formula, space group, method, lattice constant a [Å], lattice constant c [Å]
PbNbS2, #194, r2SCAN, 3.380, 17.842